Calculations on Cu2InAlO4 [C2/m] with PBEsol+U yield a volume of 11.9 Å³/atom.

Calculations on ordered Zn0.25Hg0.75Se [Amm2] with Stillinger-Weber (force field) yield a volume of 26.7 Å³/atom.

Calculations on CoSnCl5F [P1] (P = 2 GPa) with PBEsol yield a volume of 19.7 Å³/atom.

Calculations on Na2HgSiSe4 [I-42m] with HSE06 yield a volume of 28.3 Å³/atom.

Calculations on AgCu2SbO4 [I-42m] with PBEsol yield a volume of 13.5 Å³/atom.

Calculations on Ba2RuCuN [P4/mmm] with HSEsol yield a volume of 23.8 Å³/atom.

With r2SCAN, we obtain for Ag2Fe2TeS3 [C2] (remark: not the ground state; doubtful) a volume of 20.0 Å³/atom.

Calculations on HfZrC2 [P4/mmm] with LDA yield a volume of 12.2 Å³/atom.